Calculated properties

According to PBEsol, Cd3In (Pm-3m) has a lowest optical phonon at the zone centre (negative if imaginary) of 61.46 cm⁻¹.

At the r2SCAN+D3(BJ) level, MoTaS2Se2 (P-6m2) ((0001)-plane biaxial strain: -1.6%) shows a volume of 19.4 Å³/atom.

At the r2SCAN+D3(BJ) level, V2MoSe6 (P1) (P1 ordering) shows a volume of 20.4 Å³/atom.

According to TM, Au3In2 (P-3m1) (-0.8% biaxial strain in the (10-10) plane) has a density of states within about 0.2 eV of the Fermi level of 0.276 states/eV per atom.

According to PBEsol, LaCdPS (R-3m) has a hole mass (harmonic mean over directions) of 0.632 m_e, a shear modulus (Hill average) of 28.05 GPa, a Young's modulus (Hill average) of 73.75 GPa, an elastic constant C11 of 106.5 GPa and an elastic constant C12 of 54.99 GPa.

At the vdW-DF-cx level, MgCd2F6 (P-31m) shows a theoretical band gap of 3.69 eV.

At the HSE06 level, LaPdSb (P63/mmc) (remark: doubtful: it includes the strain energy of another functional's geometry) shows a formation energy of -1.39 eV/atom.

At the SevenNet-l3i5 (machine-learned potential) level, GdNi2P2 (I4/mmm) shows a formation energy of -1.05 eV/atom.